spinel magnesium indium oxide (Fd-3m, no. 227) / HSE / calculated bandgap energy: 3.54 eV
Ag₂CuNbSe₄ (silver copper niobium selenide) (I-4, no. 82) / HSE / calculated bandgap energy: 1.07 eV
AgPd(SeO₄)₂ (P-1, no. 2) / r²SCAN / calculated bandgap energy: 0.55 eV
HfIn intermetallic (P4/mmm, no. 123), spin polarization neglected / r²SCAN / D_calc: 11.41 g cm⁻³ / atomization energy per atom: 4.64 eV per atom / density of states at the Fermi level: 0.53 per eV per atom
K₂PtBi intermetallic (Amm2, no. 38) / r²SCAN / D_calc: 6.05 g cm⁻³ / atomization energy per atom: 2.79 eV per atom / density of states at the Fermi level: 0.56 per eV per atom
GdPd₂Cd intermetallic (Fm-3m, no. 225) / r²SCAN / volume: 19.4 A^3/atom
HfTa₂V₆ intermetallic (P-3m1, no. 164) / GGA-PBE / volume: 15.5 A^3/atom
Cu2CoCl4 (I-42m) / r2SCAN+U / site magnetic moment (max.): 2.54 Bohr magnetons / μ0M: 0.00 T / energy advantage of parallel spin alignment over the best alternative arrangement: -1 meV per magnetic atom
Cs₉GdTe₆ (cesium gadolinium telluride) (I-4, no. 82) / GGA-PBE / E_form: -1.08 eV per atom
NH4VHCl2 (P21/m) / r2SCAN+rVV10 / calculated Eg (direct): 2.53 eV
RbInSn₂Te₆ (rubidium indium tin telluride) (P1, no. 1) / r2SCAN+rVV10 / magnetic moment per atom: 0.00 Bohr magnetons per atom
MnTcO₄ (manganese technetium oxide) (P2/c, no. 13) / r²SCAN / E_form: -1.83 eV per atom
RbAg₂BS₃ (Pmmn, no. 59) / an optimally tuned hybrid (PBE-based) / short-range HFX fraction αSR (tuned): 29.3 % / quadratic spread of the Wannier function used to tune the functional: 2.05 Å²
Cs₄BSe₂I₃ (C2/m, no. 12) / diffusion Monte Carlo on cohesion (with LDA's fixed nodes, against r2SCAN) / diffusion Monte Carlo correction to the cohesive energy: 0.09 eV per atom
LiRhIrGa4 (P4/mmm) / r²SCAN / modulus of elasticity in shear: 37.4 GPa / Young's modulus: 103 GPa
TlAgPb2F6 (P-3m1) / GGA-PBEsol / volume: 17.7 A^3/atom
hafnium oxysulfide (P2₁3, no. 198) / r²SCAN / magnetic moment per atom: 0.00 Bohr magnetons per atom
Na₂LiAlF₆ (sodium lithium aluminum fluoride) (Fm-3m, no. 225) / GGA-PBE / magnetic moment per atom: 0.00 Bohr magnetons per atom
UPt2Au2 (I4/mmm) / r²SCAN / D_calc: 18.22 g cm⁻³ / formation energy with respect to competing phases: 156 meV atom⁻¹ / atomization energy per atom: 5.17 eV per atom / density of states at the Fermi level: 0.59 per eV per atom
defect chalcopyrite zinc gallium selenide / HSEsol / volume: 23.5 A^3/atom
LiAg₂DyCl₆ (lithium silver dysprosium chloride) (R3, no. 146) / r2SCAN+rVV10 / E_form: -1.75 eV per atom
CsRbPtAs₂ (cesium rubidium platinum arsenide) (Cmcm, no. 63) / r2SCAN+rVV10 / D_calc: 6.01 g cm⁻³ / formation energy with respect to competing phases: -15 meV atom⁻¹ / atomization energy per atom: 3.41 eV per atom
SnI2 (P-3m1) / r2SCAN+rVV10 / volume: 40.6 A^3/atom
silver bismuth disulfide (R-3m, no. 166) / r²SCAN / E_form: -0.31 eV per atom [observed: AgBiS2 (phase not stated): formation enthalpy = -118.6 kJ/mol (298 K, EMF)]